DFT results

| Compound | Space group | Case | Theory | Remark | Result | measured |
|---|---|---|---|---|---|---|
| BaMg2Pb2 | P4/nmm | - | AM05 | doubtful | density of states within about 0.2 eV of the Fermi energy 0.240 states/eV per atom | - |
| wurtzite MgTe | - | (0001) in-plane biaxial strain of +2.4% | LDA | - | calculated bandgap energy 1.95 eV | unstrained MgTe (β, wurtzite, P63mc): band gap = 3.49 eV (direct) |